## hexagonal ZnO (P63mc) with Sb substituting for 2.78% of the Zn atoms (1.2×10²¹ cm⁻³), periodic array of neutral dopants, at the undoped r2SCAN lattice, site symmetry 3m, no spin-orbit coupling
HSE06 on r2SCAN geometries results
remark: not checked against measurements; another form is close in energy, and other methods may prefer it
dopant-induced VB edge shift (host-core reference): 0.029 eV
valence-band-edge spectral weight after doping: 82 %
Sb contribution to the valence band maximum: 0.0 %
ΔEC on doping (host-core aligned): 0.289 eV
conduction-band-edge spectral weight after doping: 74 %
proportion of the CBM wavefunction residing on Sb: 9.2 %

## Nb-substituted 2H-WSe2 (P63/mmc, 12.5% of the W sublattice, 2.0×10²¹ dopants/cm³), bulk layered crystal, periodic array of neutral dopants, at the undoped r2SCAN+rVV10 lattice, no spin-orbit coupling
HSE06 on r2SCAN+rVV10 geometries results
remark: not checked against measurements
dopant-induced VB edge shift (host-core reference): 0.267 eV
valence-band-edge spectral weight after doping: 92 %
Nb contribution to the valence band maximum: 12 %
VBM exchange splitting ΔEex (minority − majority): 0.165 eV
ΔEC on doping (host-core aligned): 0.094 eV
conduction-band-edge spectral weight after doping: 96 %

## V-doped 2H-MoSe2 (P63/mmc) with 3.12% of Mo sites substituted (5.0×10²⁰ cm⁻³), bulk layered crystal, periodic array of neutral dopants, at the undoped r2SCAN+rVV10 lattice, no spin-orbit coupling
TASK on r2SCAN+rVV10 geometries results
remark: not checked against measurements
dopant-induced VB edge shift (host-core reference): 0.073 eV
valence-band-edge spectral weight after doping: 95 %
V contribution to the valence band maximum: 6.1 %
ΔEC on doping (host-core aligned): 0.027 eV
conduction-band-edge spectral weight after doping: 99 %
proportion of the CBM wavefunction residing on V: 1.7 %

## 3C-SiC (F-43m) containing 1.5×10²¹ cm⁻³ of substitutional In_C (3.12% of the C sublattice), periodic array of neutral dopants, at the undoped r2SCAN lattice, no spin-orbit coupling
TASK on r2SCAN geometries results
remark: not checked against measurements
dopant-induced VB edge shift (host-core reference): -0.287 eV
valence-band-edge spectral weight after doping: 79 %
In contribution to the valence band maximum: 1.8 %
VBM exchange splitting ΔEex (minority − majority): 0.030 eV